Computed values

We ran ωB97M-V/SMD//B3LYP-D4 on the second transition state in the aqueous cleavage of the Ge-N bond of GeF3-NH2 (a cluster model of the oxidised surface of a nitride of Ge) by water (3 further explicit waters, in pure water, associative path; at this point: H transfer) and found that its Ge–N(leaving group) Wiberg bond index is 0.82, its partial charge on the central Ge from IAO population analysis is 1.82 e and its leaving-nitrogen IAO charge is -0.95 e.